First-principles data

Q: What does r²SCAN+U give for trigonal V2CoBaO8 [No. 147] (at 600 K)?
A: The median mean free path of heat carriers is 3.2 nm, the median vg of heat-carrying phonons is 2.4 km/s and the median phonon lifetime (heat-carrying modes) is 1.8 ps.

Q: What does r2SCAN give for hexagonal WLa3O6Cl3 [No. 176] (at 600 K)?
A: The median mean free path of heat carriers is 11 nm, the median vg of heat-carrying phonons is 2.6 km/s and the median phonon lifetime (heat-carrying modes) is 4.5 ps.

Task: estimate the r²SCAN+rVV10 result for monoclinic PtNi2S6 [No. 12] (at 600 K).
Answer: median mean free path of heat carriers 59 nm, median vg of heat-carrying phonons 3.0 km/s and median phonon lifetime (heat-carrying modes) 19 ps

Q: What does r²SCAN+rVV10 give for tetragonal CdMgGe2As4 [No. 82] (at 600 K)?
A: The median mean free path of heat carriers is 92 nm, the median vg of heat-carrying phonons is 2.2 km/s and the median phonon lifetime (heat-carrying modes) is 32 ps.

Task: estimate the r2SCAN result for thiospinel CoRh2S4 [Fd-3m] (at 300 K).
Answer: median mean free path of heat carriers 170 nm, median vg of heat-carrying phonons 3.1 km/s and median phonon lifetime (heat-carrying modes) 52 ps

Task: estimate the r2SCAN result for FeRuP4 [P2/m] (at 600 K).
Answer: median mean free path of heat carriers 25 nm, median vg of heat-carrying phonons 4.1 km/s and median phonon lifetime (heat-carrying modes) 6.5 ps

Q: What does r2SCAN give for monoclinic Al2MgCaBa2F14 [No. 15] (at 600 K)?
A: The median mean free path of heat carriers is 5.5 nm, the median vg of heat-carrying phonons is 2.3 km/s and the median phonon lifetime (heat-carrying modes) is 2.2 ps.

Task: estimate the r²SCAN+rVV10 result for Cu2CdGeTeSe3 [Cm] (at 300 K).
Answer: median mean free path of heat carriers 120 nm, median vg of heat-carrying phonons 2.0 km/s and median phonon lifetime (heat-carrying modes) 51 ps

Q: What does r2SCAN give for monoclinic GeSiON2 [No. 4] (at 300 K)?
A: The median mean free path of heat carriers is 290 nm, the median vg of heat-carrying phonons is 4.4 km/s and the median phonon lifetime (heat-carrying modes) is 50 ps.

Q: What does r2SCAN give for monoclinic gallium vanadate [No. 12] (at 300 K)?
A: The median mean free path of heat carriers is 21 nm, the median vg of heat-carrying phonons is 3.6 km/s and the median phonon lifetime (heat-carrying modes) is 4.7 ps.

Task: estimate the r2SCAN result for tetragonal Zr9S2 [No. 141] (at 600 K).
Answer: median mean free path of heat carriers 29 nm, median vg of heat-carrying phonons 2.8 km/s and median phonon lifetime (heat-carrying modes) 9.6 ps

Q: What does r2SCAN give for eta2-AlCu (at 600 K)?
A: The median mean free path of heat carriers is 20 nm, the median vg of heat-carrying phonons is 3.4 km/s and the median phonon lifetime (heat-carrying modes) is 5.7 ps.

Task: estimate the r2SCAN result for tetragonal RhZnCuF6 [No. 102] (at 300 K).
Answer: median mean free path of heat carriers 14 nm, median vg of heat-carrying phonons 2.2 km/s and median phonon lifetime (heat-carrying modes) 5.0 ps

Task: estimate the r2SCAN result for rhombohedral CuGeAsS [No. 160] (at 300 K).
Answer: median mean free path of heat carriers 180 nm, median vg of heat-carrying phonons 2.6 km/s and median phonon lifetime (heat-carrying modes) 62 ps

Q: What does r2SCAN give for tetragonal TiHf2O6 [No. 136] (at 300 K)?
A: The median mean free path of heat carriers is 19 nm, the median vg of heat-carrying phonons is 3.3 km/s and the median phonon lifetime (heat-carrying modes) is 7.4 ps.

Task: estimate the r2SCAN result for rhombohedral Zn2CaTeO6 [No. 146] (at 300 K).
Answer: median mean free path of heat carriers 15 nm, median vg of heat-carrying phonons 2.7 km/s and median phonon lifetime (heat-carrying modes) 5.3 ps

Q: What does r2SCAN give for MgRuO4 [P2/c] (at 300 K)?
A: The median mean free path of heat carriers is 24 nm, the median vg of heat-carrying phonons is 3.4 km/s and the median phonon lifetime (heat-carrying modes) is 6.4 ps.

Q: What does r²SCAN+U give for trigonal SrMnP2O8 [No. 147] (at 600 K)?
A: The median mean free path of heat carriers is 1.1 nm, the median vg of heat-carrying phonons is 2.7 km/s and the median phonon lifetime (heat-carrying modes) is 0.44 ps.

Task: estimate the r2SCAN result for cubic Cu3CaBa4O9 [No. 223] (at 300 K).
Answer: median mean free path of heat carriers 8.1 nm, median vg of heat-carrying phonons 2.5 km/s and median phonon lifetime (heat-carrying modes) 3.4 ps

Task: estimate the r²SCAN+U result for monoclinic CrMnF4 [No. 14] (at 300 K).
Answer: median mean free path of heat carriers 9.3 nm, median vg of heat-carrying phonons 2.5 km/s and median phonon lifetime (heat-carrying modes) 3.2 ps

Q: What does r2SCAN give for cubic Ir2HgS4 [No. 227] (at 600 K)?
A: The median mean free path of heat carriers is 24 nm, the median vg of heat-carrying phonons is 2.1 km/s and the median phonon lifetime (heat-carrying modes) is 15 ps.

Q: What does r2SCAN give for orthorhombic Zn2BaSi2O7 [No. 63] (at 300 K)?
A: The median mean free path of heat carriers is 25 nm, the median vg of heat-carrying phonons is 2.3 km/s and the median phonon lifetime (heat-carrying modes) is 10 ps.

Task: estimate the r²SCAN+rVV10 result for tetragonal CaBaTe4 [No. 125] (at 300 K).
Answer: median mean free path of heat carriers 21 nm, median vg of heat-carrying phonons 1.9 km/s and median phonon lifetime (heat-carrying modes) 10 ps

Q: What does r²SCAN+rVV10 give for Ni2WSe4 [I-42m] (at 600 K)?
A: The median mean free path of heat carriers is 15 nm, the median vg of heat-carrying phonons is 1.6 km/s and the median phonon lifetime (heat-carrying modes) is 8.0 ps.

Task: estimate the r²SCAN+U result for cubic HfMnBa2O6 [No. 225] (at 300 K).
Answer: median mean free path of heat carriers 71 nm, median vg of heat-carrying phonons 3.1 km/s and median phonon lifetime (heat-carrying modes) 18 ps

Task: estimate the r2SCAN result for LiInW2O8 [C2/c] (at 300 K).
Answer: median mean free path of heat carriers 24 nm, median vg of heat-carrying phonons 2.4 km/s and median phonon lifetime (heat-carrying modes) 9.3 ps

Task: estimate the r2SCAN result for tetragonal In3Ru [No. 136] (at 300 K).
Answer: median mean free path of heat carriers 50 nm, median vg of heat-carrying phonons 2.1 km/s and median phonon lifetime (heat-carrying modes) 22 ps

Task: estimate the r²SCAN+rVV10 result for ZnMnGa4Se8 [P-4] (at 300 K).
Answer: median mean free path of heat carriers 100 nm, median vg of heat-carrying phonons 2.1 km/s and median phonon lifetime (heat-carrying modes) 43 ps

Task: estimate the r2SCAN result for orthorhombic Al6Fe [No. 63] (at 600 K).
Answer: median mean free path of heat carriers 3.8 nm, median vg of heat-carrying phonons 3.7 km/s and median phonon lifetime (heat-carrying modes) 0.99 ps

Task: estimate the r2SCAN result for Co3Ru [P-6m2] (at 600 K).
Answer: median mean free path of heat carriers 4.2 nm, median vg of heat-carrying phonons 2.3 km/s and median phonon lifetime (heat-carrying modes) 1.7 ps

Task: estimate the r²SCAN+U result for trigonal MnBaTeO6 [No. 149] (at 300 K).
Answer: median mean free path of heat carriers 27 nm, median vg of heat-carrying phonons 2.6 km/s and median phonon lifetime (heat-carrying modes) 12 ps

Q: What does r2SCAN give for monoclinic yttria [No. 12] (at 300 K)?
A: The median mean free path of heat carriers is 29 nm, the median vg of heat-carrying phonons is 3.6 km/s and the median phonon lifetime (heat-carrying modes) is 7.7 ps.